Simulation summary

half-Heusler TiIrAs
functional: DFT (PBEsol)
remark: doubtful
effective mass of electrons: 0.25 mₑ

Ca₃Ta₂O₈ (space group R3̄m, #166)
functional: r2SCAN+rVV10
effective mass of electrons: 0.46 mₑ

Te₂AsPSe (space group C2/m, #12)
functional: DFT-LDA
remark: doubtful: the gap is so narrow that the bands may be inverted
effective mass of electrons: 0.09 mₑ

Mg2CdZnS4 (space group Cm)
functional: DFT (PBEsol)
effective mass of electrons: 0.20 mₑ

Cs₃KPb₄O₆ (space group R3, #146)
functional: r2SCAN meta-GGA
effective mass of electrons: 0.41 mₑ

Zn₂PtO₄ (space group Cmmm, #65)
functional: HSE06 hybrid DFT
effective mass of electrons: 0.31 mₑ

RbSrCO₃F (space group P6̄m2, #187)
functional: r2SCAN meta-GGA
effective mass of electrons: 0.57 mₑ

Cd₂Pb₂SnS₅ (space group R3m, #160)
functional: r2SCAN meta-GGA
remark: doubtful
effective mass of electrons: 0.23 mₑ

Y₂SiGeO₇ (space group P2₁/m, #11)
functional: r2SCAN meta-GGA
effective mass of electrons: 0.52 mₑ

CdZn₃Te₂S₂ (space group Amm2, #38)
functional: r2SCAN+D3(BJ)
effective mass of electrons: 0.15 mₑ

CsGeSe₃ (space group P1̄, #2)
functional: DFT (PBEsol)
remark: doubtful
effective mass of electrons: 0.52 mₑ

Zn₂GaPN₄ (space group I4̄, #82)
functional: PBEsol+U
effective mass of electrons: 0.33 mₑ

CdMg₃O₄ (space group Cmmm, #65)
functional: DFT (PBEsol)
effective mass of electrons: 0.27 mₑ

CaSrSTe (space group R3m, #160)
functional: HSE06 hybrid DFT
effective mass of electrons: 0.38 mₑ

ScLiSe₂ (space group R3m, #160)
functional: LDA+SOC
effective mass of electrons: 0.85 mₑ

MgGeN₂ (space group I4̄2d, #122)
functional: HLE17
effective mass of electrons: 0.27 mₑ

NaCaP (space group P4/nmm, #129)
functional: DFT (PBEsol)
effective mass of electrons: 0.24 mₑ

Li₃HF₂ (space group Immm, #71)
functional: HSE06 hybrid DFT
effective mass of electrons: 0.82 mₑ

Y₂SeH₄ (space group R3̄m, #166)
functional: r2SCAN meta-GGA
effective mass of electrons: 0.55 mₑ

Sc2AlGaW2O12 (space group P-3)
functional: AM05
effective mass of electrons: 1.42 mₑ

LuAuTe₂ (space group R3̄m, #166)
functional: LAK
effective mass of electrons: 0.24 mₑ

SrCaHf₂O₆ (space group Imm2, #44)
functional: mTASK
effective mass of electrons: 0.71 mₑ

Bi₂Sc₂STe₅ (space group R3m, #160)
functional: r2SCAN+rVV10
effective mass of electrons: 0.59 mₑ

K₂PbI₄ (space group C2/m, #12)
functional: DFT (PBEsol)
effective mass of electrons: 0.47 mₑ

BaGe₂O₃ (space group Imma, #74)
functional: DFT (PBEsol)
effective mass of electrons: 0.36 mₑ

CoNiVSi3 (space group I212121)
functional: r2SCAN+rVV10
remark: doubtful: the gap is so narrow that the bands may be inverted
effective mass of electrons: 0.50 mₑ

CdAlBiTe (space group R3m, #160)
functional: HSE06 hybrid DFT
effective mass of electrons: 0.03 mₑ

KLiRbIrH₆ (space group F4̄3m, #216)
functional: DFT-LDA
effective mass of electrons: 0.45 mₑ

Mg₂PH (space group R3̄m, #166)
functional: WC
effective mass of electrons: 0.41 mₑ

NaLi₂Zr₃Rh₃Sn₃ (space group Imm2, #44)
functional: DFT (PBEsol)
remark: doubtful
effective mass of electrons: 2.35 mₑ

Cu2SiS3 (space group Imm2)
functional: HSEsol
effective mass of electrons: 0.40 mₑ

Cs₂SrMnI₂Br₄ (space group I4/mmm, #139)
functional: LDA+U+SOC
effective mass of electrons: 0.27 mₑ